DFT results

compound  symmetry  system  method  remark  result
monoclinic K3CaHP2O8  #12  (100)-oriented surface, top layer O, then K  r²SCAN  -  energy of occupied surface states above the valence band maximum 0.92 eV; unoccupied surface-state position below the conduction band edge 0.76 eV; scalar surface stress ½ Tr f (positive if tensile) 0.0 N/m
trigonal Ta3TeIBr6  #156  -  r²SCAN+rVV10  -  atomic volume 27.9 A^3/atom
Mg0.938Cu0.062O  Fm-3m  random alloy  r²SCAN  -  mean absolute spin magnetic moment within Cu atomic spheres 0.68 Bohr magnetons
orthorhombic Ca2ZrO4  #55  Ca antisite on the Zr site, optimal growth conditions for forming the defect  r²SCAN with HSE06 band edges  further charges may be stable  formation energy E_f of the defect with charge -1 for a Fermi level at the top of the valence band 3.85 eV; formation energy E_f of the defect with charge -2 for a Fermi level at the top of the valence band 5.56 eV
chalcopyrite magnesium germanium phosphide  -  (001)-oriented surface, top layer a half layer of P, then MgGe  r²SCAN  -  energy of occupied surface states above the valence band maximum 0.56 eV; unoccupied surface-state position below the conduction band edge 0.68 eV; scalar surface stress ½ Tr f (positive if tensile) 1.3 N/m
monoclinic Bi2Ti2O7 (bismuth pyrotitanate)  #12  N incorporated on the O sublattice, 4i Wyckoff site with reduced coordinates (0.39, 0, 0.77)  HSE06  -  charge-state transition level (3+/0) referenced to the VBM 0.88 eV; charge-state transition level (3+/0) under the CBM 2.98 eV; charge-state transition level (0/−) referenced to the VBM 0.93 eV; charge-state transition level (0/−) under the CBM 2.93 eV
cubic MgZn7Se8  #216  Hf incorporated on the Mg sublattice  HSE06  further charges may be stable  charge-state transition level (2+/+) referenced to the VBM 1.74 eV; charge-state transition level (2+/+) under the CBM 0.75 eV
Sb2S1.875Se1.125  Pnma  random alloy  r²SCAN+rVV10  -  ΔH_mix 5.1 meV/atom; interaction parameter Ω 0.036 eV per shared site; density 5.02 g cm⁻³; (V − V_Vegard)/V_Vegard 0.6 %